Compound; Symmetry; Theory; Remark; Formation energy [eV per atom]
Hg3SSeTe; P3m1, no. 156; PET-OMat-S (machine-learned potential); -; -0.1
Mn2FePb; F-43m; DFT-LDA; "not the ground state; doubtful: it includes the strain energy of another functional's geometry"; 0.8
Sc2Se2Te; Immm, no. 71; DFT (PBEsol); -; -1.5
ScNa2SbS4; P2/m, no. 10; r2SCAN meta-GGA; -; -1.4
GaAuCa4; P4/mmm, no. 123; r2SCAN meta-GGA; -; -0.5
Mn6SiGe2; P-62m, no. 189; r2SCAN meta-GGA; -; -0.3
AuRb4Br2Cl; P2/m, no. 10; revTPSS; -; -1.4
ordered WGe0.5Si1.5; P4mm, no. 99; HSE06 hybrid DFT; -; -0.3
KP3; I4/mcm; DFT-LDA; doubtful: it includes the strain energy of another functional's geometry; 0.2
Bi2ZrHf3P2; P3m1, no. 156; HSE06 hybrid DFT; -; -1.0
Pd5Pt3; R-3m, no. 166; HSE06 hybrid DFT; -; 0.0
Al2ScLa; Fm-3m, no. 225; DFT-LDA; -; -0.4
YZrNi4Al2; P-6m2; HSE06 hybrid DFT; -; -0.6
AlIn3PSb3; R3m, no. 160; r2SCAN+D3(BJ)-ATM; -; -0.2
Hg4SeSPo2; I-4, no. 82; PET-MAD-S 1.6+D3(BJ) (machine-learned potential); -; -0.1
Lu2Li2STe3; C2, no. 5; r2SCAN meta-GGA; -; -1.4